First-principles data

compound & space group & functional & remark & B0 [GPa] \\
\hline
NiCu2Si & I4/mmm & MACE-MPA-0 (machine-learned potential) & - & 166 \\
tetragonal Ru3CuSi2 & P4/mmm & PET-MAD-S 1.6 (machine-learned potential) & - & 219 \\
M'-LuTaO4 & P2/c & PET-OMAD-S (machine-learned potential) & - & 123 \\
rhombohedral ordered Cd0.6Hg0.4Se0.4Te0.6 & R3m & PET-OMAD-S (machine-learned potential) & - & 43 \\
orthorhombic Ta3Al5 & Cmmm & SevenNet-0 (machine-learned potential) & - & 147 \\
Zn3Se2Te & Imm2 & LDA & - & 65 \\
ZrPt7 & Fm-3m & PBEsol & - & 264 \\
tetragonal BaCdGa3 & I-4m2 & HSE06 & - & 47 \\
trigonal Ba2SrAs2 & P-3m1 & PET-MAD-S 1.6 (machine-learned potential) & - & 34 \\
TiNbWAl & I4/mmm & PET-OMAD-S (machine-learned potential) & - & 157 \\
cubic Ca3MgO & Pm-3m & PBEsol & - & 44 \\
trigonal NaAlTe2 & P-3m1 & PET-OMat-S (machine-learned potential) & - & 40 \\
ZrAgGe2 & P4/nmm & HSE06 & - & 116 \\
orthorhombic MgSnPAs & I212121 & PET-MAD-S 1.6 (machine-learned potential) & - & 55 \\
trigonal La2N & P-3m1 & SevenNet-l3i5 (machine-learned potential) & doubtful: it relaxed to a cell whose proportions differ from the given one's by over 8% & 46 \\
AgC2SeSO6F6 & P1 & rVV10 & - & 14 \\
monoclinic BeCuGaSe3 & Cm & SevenNet-0+D3(BJ) (machine-learned potential) & - & 72 \\
cubic RhCu & Pm-3m & MACE-MPA-0 (machine-learned potential) & - & 161 \\
tetragonal AgCuAl2Se4 & I-42m & PET-OMAD-S (machine-learned potential) & - & 65 \\
tetragonal Zn5Ag & P4/mmm & MACE-MPA-0 (machine-learned potential) & doubtful: the cell is unstable against strain in DFT & 68 \\
trigonal MoVS2Se2 & P3m1 & rVV10 & - & 51 \\
rhombohedral Al7P5As2 & R3m & PBEsol & - & 82 \\
CsRbLi4F6 & Cmmm & PBEsol & - & 48 \\
tetragonal ordered Ta0.25Nb0.75W0.5Mo0.5 & I4mm & PBEsol & - & 245 \\